A W interstitial ($\mathrm{W_{i}}$) in rutile titanium(IV) oxide (P4$_2$/mnm, #136) (under the most favourable growth conditions for the dopant, Δμ_W = 0 eV relative to the elemental phase) was studied in r2SCAN with HSE06 band edges (remark: a lower state may be missing; the guest may have taken a host atom's site; an unsure finite-size correction; not checked against measurements), where its energy of formation for net charge +6 with the electron chemical potential at the VBM equals -14.71 eV and its defect formation enthalpy with the Fermi energy at midgap equals -4.58 eV. Within r2SCAN with HSE06 band edges + a hydrogenic model with r2SCAN's band mass, a Li interstitial ($\mathrm{Li_{i}}$) in zinc-blende boron monophosphide (F$\bar{4}$3m, #216) (under the most favourable growth conditions for the dopant, Δμ_Li = -0.83 eV relative to the elemental phase) (remark: a lower state may be missing; not checked against measurements) is found to have an energy of formation for net charge 0 with the electron chemical potential at the VBM of 2.93 eV. A Ru-on-Al substitution ($\mathrm{Ru_{Al}}$) in rhombohedral perovskite lanthanum aluminum oxide (μ_Ru = 0 eV and μ_Al = 0 eV, referenced to the elements) was studied in r2SCAN with HSE06 band edges (remark: not converged with the cell's size; not checked against measurements), where its energy of formation for net charge +3 with the electron chemical potential at the VBM equals 1.47 eV. A Pd interstitial ($\mathrm{Pd_{i}}$) in 4H-carborundum (under the most favourable growth conditions for the dopant, Δμ_Pd = -0.73 eV relative to the elemental phase) was studied in r2SCAN with HSE06 band edges (remark: a lower state may be missing; not checked against measurements), where its energy of formation for net charge +2 with the electron chemical potential at the VBM equals 7.03 eV, its energy of formation for net charge +1 with the electron chemical potential at the VBM equals 7.37 eV, its energy of formation for net charge 0 with the electron chemical potential at the VBM equals 8.48 eV and its defect formation enthalpy with the Fermi energy at midgap equals 8.48 eV. A Zn-on-Ge substitution ($\mathrm{Zn_{Ge}}$) in zinc-blende Ge$_{0.5}$Si$_{0.5}$ (dopant-favourable growth limit, (Δμ_Zn, Δμ_Ge) = (0, 0) eV with respect to the elements) was studied in r2SCAN with HSE06 band edges (remark: not checked against measurements), where its energy of formation for net charge 0 with the electron chemical potential at the VBM equals 1.94 eV, its energy of formation for net charge -1 with the electron chemical potential at the VBM equals 2.15 eV, its energy of formation for net charge -2 with the electron chemical potential at the VBM equals 2.60 eV and its defect formation enthalpy with the Fermi energy at midgap equals 1.51 eV. Interstitial C in rutile SnO2 (P42/mnm) (in the growth that favours it most, with chemical potentials relative to the elements of 0 eV for C) was studied in r2SCAN with HSE06 band edges + a hydrogenic model with r2SCAN's band mass (remark: a lower state may be missing; not checked against measurements), where its energy of formation for net charge +1 with the electron chemical potential at the VBM equals 2.50 eV and its energy of formation for net charge 0 with the electron chemical potential at the VBM equals 5.32 eV. A Zr-on-Ta substitution ($\mathrm{Zr_{Ta}}$) in B-tantalum(V) oxide (dopant-favourable growth limit, (Δμ_Zr, Δμ_Ta) = (-9.04, -8.07) eV with respect to the elements) was studied in r2SCAN with HSE06 band edges + a polaron self-interaction correction (remark: not checked against measurements), where its energy of formation for net charge 0 with the electron chemical potential at the VBM equals 2.25 eV. B on Ge's site in GeSi3 (P-4m2) (an ordered alloy, in the growth that favours it most, with chemical potentials relative to the elements of -0.06 eV for B and 0 eV for Ge) was studied in r2SCAN with HSE06 band edges + a hydrogenic model with r2SCAN's band mass (remark: not checked against measurements), where its energy of formation for net charge 0 with the electron chemical potential at the VBM equals 1.12 eV. Within r2SCAN with HSE06 band edges, a Cl-on-P substitution ($\mathrm{Cl_{P}}$) in zinc-blende aluminum monophosphide (dopant-favourable growth limit, (Δμ_Cl, Δμ_P) = (-2.37, -1.49) eV with respect to the elements) (remark: the defect may not keep this charge in a larger cell; not checked against measurements) is found to have an energy of formation for net charge -1 with the electron chemical potential at the VBM of 5.96 eV. An Al-on-Ta substitution ($\mathrm{Al_{Ta}}$) in orthorhombic tritantalum pentanitride (Ta$_3$N$_5$) (Cmcm, #63) (Wyckoff position 8f, coordinated by 6 N at 2.09 Å on average, μ_Al − μ_Al(element) = -2.24 eV and μ_Ta − μ_Ta(element) = -1.68 eV) was studied in r2SCAN with HSE06 band edges (remark: not checked against measurements), where its energy of formation for net charge +2 with the electron chemical potential at the VBM equals 1.61 eV, its energy of formation for net charge +1 with the electron chemical potential at the VBM equals 2.80 eV, its energy of formation for net charge 0 with the electron chemical potential at the VBM equals 4.47 eV, its energy of formation for net charge -2 with the electron chemical potential at the VBM equals 5.51 eV and its defect formation enthalpy with the Fermi energy at midgap equals 3.24 eV. Within r2SCAN with HSE06 band edges, B on Al's site in InAl7N8 (Cm) (an ordered alloy, on the 4b site with 4 N neighbours at a mean 1.89 Å, with chemical potentials relative to the elements of -2.55 eV for B and -3.06 eV for Al) (remark: an unsure finite-size correction; not checked against measurements) is found to have an energy of formation for net charge +4 with the electron chemical potential at the VBM of 1.84 eV. Within r2SCAN with HSE06 band edges, an Ar interstitial ($\mathrm{Ar_{i}}$) in CuAu-I Ga$_{0.5}$Al$_{0.5}$As (atomically ordered alloy, growth limit most favourable to defect formation, argon chemical potential of 0 eV measured from the element) (remark: a lower state may be missing; not checked against measurements) is found to have an energy of formation for net charge 0 with the electron chemical potential at the VBM of 4.69 eV and a defect formation enthalpy with the Fermi energy at midgap of 4.69 eV.